First-principles data

We ran DFT-r2SCAN on rhombohedral Zr4C3Se in R-3m and found that its net magnetic moment μ is 0.00 μ_B/atom.
When A15 Mo3Re is calculated with DFT-PBE, the net magnetic moment μ is 0.00 μ_B/atom.
When HgGeSe3 in C2221 is calculated with r²SCAN+rVV10, the net magnetic moment μ is 0.00 μ_B/atom.
We ran r²SCAN+rVV10 on orthorhombic CsRbBr5Cl in Pmn21 and found that its net magnetic moment μ is 0.00 μ_B/atom.
When tetragonal LiBiSe2 in I41/amd is calculated with r²SCAN+rVV10, the net magnetic moment μ is 0.00 μ_B/atom.
When wurtzite-derived Mg2SbN3 is calculated with DFT-HSE06, the net magnetic moment μ is 0.00 μ_B/atom.
When trigonal BiSb2Te in P-3m1 is calculated with DFT-r2SCAN, the net magnetic moment μ is 0.00 μ_B/atom.
When K2TeSe2 in Imm2 is calculated with DFT-r2SCAN, the net magnetic moment μ is 0.00 μ_B/atom.